| Crystal | Symmetry | Theory | Volume [Å³ per atom] |
|---|---|---|---|
| YPt6B2 | P6/mmm | DFT-r2SCAN | 16.4 |
| Ce2PrPm3N6 | #12 | DFT-r2SCAN | 16.6 |